First-principles data

DFT-PBEsol run on 1L-GeS in the SnS-type phase, at +2% strain along the armchair axis with the other axis held, in a form with the cell's two metals shifted opposite ways, on the polar form's lattice (remark: not checked against measurements) finished: relative energy E_rel with the polar configuration as reference = 117.57 meV per 4-atom cell
HSE06 on r2SCAN+rVV10 geometries run on an SnS-type monolayer of GeSe, at +2% strain along the armchair axis with the other axis held, in a form with no polar shift, on the polar form's lattice (remark: not checked against measurements) finished: relative energy E_rel with the polar configuration as reference = 625.65 meV per 4-atom cell
DFT (LDA) run on 1L-SnTe in the SnS-type phase, -1% biaxial strain, nonpolar reference structure in the polar cell (remark: not checked against measurements; it has no polar well) finished: relative energy E_rel with the polar configuration as reference = 0.00 meV per 4-atom cell
r2SCAN+rVV10 run on 1L-SnSe in the SnS-type phase, at +4% strain along the zigzag axis with the other axis held, in a form with the cell's two metals shifted opposite ways, on the polar form's lattice (remark: not checked against measurements) finished: relative energy E_rel with the polar configuration as reference = 65.20 meV per 4-atom cell